Task: estimate the BLYP result for ordered WSi0.75Ge1.25 in Imm2 (remark: doubtful: it includes the strain energy of another functional's geometry).
Answer: energy of mixing from WSi2 and WGe2 in the I4/mmm structure 27.40 meV/atom